First-principles data

Compound; Space group; Theory; Result
CoZnS2; Pmc2_1; r2SCAN; "largest atomic moment 2.28 μB; magnetisation 0.00 T; lead of parallel spins over the best other order -108 meV per magnetic atom"
VO2; I4/m; r2SCAN+U; "largest atomic moment 0.88 μB; magnetisation 0.32 T; size of the spin polarisation at Fermi level 100 %; lead of parallel spins over the best other order 10 meV per magnetic atom"
RuKO3; Pm-3m; r2SCAN; "largest atomic moment 1.22 μB; magnetisation 0.00 T; lead of parallel spins over the best other order -209 meV per magnetic atom"
Al4MnAs2P2Se; Imm2; HSE06; "largest atomic moment 4.31 μB; magnetisation 0.00 T; lead of parallel spins over the best other order -26 meV per magnetic atom"